DFT results

formula & symmetry & case & method & result \\
\hline
CdIn & P4/nmm & (1 1 0) face, slab thickness = 8.9 Å & PBEsol & near-Fermi-level density of states (DOS, window half-width ≈ 0.2 eV) 0.420 states/eV per atom \\
ordered PbSe$_{0.5}$S$_{0.5}$ & P4/mmm & - & SCAN & isotropic shear modulus μ (Hill approximation) 31.23 GPa; Young's modulus E in the Hill approximation 79.25 GPa; isotropic Poisson ratio (VRH) 0.269; polycrystalline longitudinal sound velocity 3.548 km s⁻¹; speed of sound (shear waves, polycrystal) 1.995 km s⁻¹; Θ$_{D}$ (elastic) 218.2 K \\